{"compound": "Mn3Fe2Co2", "space_group": "R3m", "method": "r²SCAN", "remark": "doubtful: a missing or small moment may come from starting with too little spin, or none", "formation energy [eV atom⁻¹]": 0.54}
{"compound": "ZnTe", "space_group": "P6422", "method": "HSE06", "formation energy [eV atom⁻¹]": -0.45, "experiment": "ZnTe (cubic, F-43m): formation enthalpy -120 kJ/mol"}